Crystal, Space group, System, experimental value, Method, Remark, Result
In3GaTe4, Pm, "sheet, 2 layers", -, PBE+D3(BJ), -, cleaving energy 0.33 J/m^2
C54 titanium disilicide, -, "neutral titanium monovacancy (V_Ti), under +2.4% of biaxial strain in the (001) plane, 36-atom cell", -, r²SCAN, -, N(E) within ~0.4 eV of EF 0.398 states/eV per atom
B1 Nb2 P1, "P63/mmc, hexagonal", -, -, GGA-PBE, -, computed band gap Eg 0.00 eV
cadmium tin chloride CdSnCl4, "C2/m, monoclinic", "atomically thin sheet, 2 layers", -, LDA, -, computed band gap Eg 2.77 eV
C1 Si3, "R-3m, rhombohedral", "neutral silicon monovacancy (V_Si) (next to 4 Si), 32-atom cell", -, GGA-PBEsol, -, N(E) within ~0.4 eV of EF 0.208 states/eV per atom
Ti2Al2CN, Imm2, -, -, GGA-PBEsol, -, N(E) within ~0.2 eV of EF 0.473 states/eV per atom
lanthanum aluminum telluride LaAlTe3, "I-4m2, tetragonal", "(100) surface, 4.4 Å film", -, PBE+D3(BJ), -, computed band gap Eg 0.34 eV
titanium hafnium oxide TiHfO4, "Pmma, orthorhombic", "neutral hafnium monovacancy (V_Hf), 24-atom cell", -, GGA-PBE, -, total spin magnetic moment of the cell 2 μ_B; maximum site-projected spin moment 0.385 μ_B
boron nitride, "P-6m2, hexagonal", "atomically thin sheet, 4 layers", "BN (cubic, F-43m): electron affinity = -0.3 eV", rev-vdW-DF2, doubtful, E_vac − E_CBM 1.74 eV
Si1 Sn1, "Pmma, orthorhombic", "(100) surface, 8.3 Å film, hydrogen-capped", -, LDA, -, E_vac − E_CBM 3.61 eV
hafnium tin zirconium sulfide Hf3SnZr4S16, "C2/m, monoclinic", -, -, PBE+D3(BJ), -, formation energy from the elements -1.51 eV atom⁻¹
diamond cubic Si, Fd-3m, "(001) surface, 13.7 Å film, hydrogen-capped", -, WC, -, valence band maximum below the vacuum level 4.91 eV